Simulation summary

HSE06 + SOC gives p-type transport in rhombohedral Zn2In2S5 in R3m, rhombohedral a Seebeck coefficient at 900 K (doping 1e+18 per cm³) of 448 μV/K, a Seebeck coefficient at 900 K (doping 1e+19 per cm³) of 444 μV/K, a Seebeck coefficient at 900 K (doping 1e+20 per cm³) of 249 μV/K and a Seebeck coefficient at 900 K (doping 1e+21 per cm³) of 61 μV/K.

HSE06 + SOC predicts that electron transport in rhombohedral ZnPdF6 in R-3, rhombohedral has a Seebeck coefficient at 900 K (doping 1e+18 per cm³) of -843 μV/K, a Seebeck coefficient at 900 K (doping 1e+19 per cm³) of -644 μV/K, a Seebeck coefficient at 900 K (doping 1e+20 per cm³) of -446 μV/K and a Seebeck coefficient at 900 K (doping 1e+21 per cm³) of -249 μV/K.